Crystal; System; Functional; Remark; Result
initially bare monoclinic HfO2(-111), after replacing 6.9 O per nm² by 2 F each; 1.31 nm² cell; r2SCAN+rVV10; -; "mean Bader charge (added F bonded to 2 Hf) -0.74 e; mean F-Hf bond length (added F bonded to 2 Hf) 2.127 Å"
AlN(10-10), with one OH on each top Al and one H on each top N, after adsorbing 8.6 HCl per nm²; cell area 0.93 nm²; r2SCAN+rVV10; "a rebuilt layer, which a real surface needn't reach; the starting surface has a lower form"; "mean Bader charge (added H bonded to 1 O) 0.64 e; mean H-O bond length (added H bonded to 1 O) 1.014 Å"
initially bare amorphous InGaZnO4 surface at an adsorbed HCl coverage of 6.0 nm⁻²; cell area 1.16 nm²; r2SCAN+rVV10; "a rebuilt layer, which a real surface needn't reach; one patch of a glass that a learned potential made"; "mean Bader charge (added Cl bonded to 1 Ga and 1 Zn) -0.62 e; mean Cl-Zn bond length (added Cl bonded to 1 Ga and 1 Zn) 2.272 Å; mean Cl-Ga bond length (added Cl bonded to 1 Ga and 1 Zn) 2.492 Å"
initially bare Ru(0001), after adsorbing 11.9 F per nm²; 0.76 nm² cell; r2SCAN+rVV10; -; "mean Bader charge (added F bonded to 1 Ru) -0.56 e; mean F-Ru bond length (added F bonded to 1 Ru) 1.893 Å"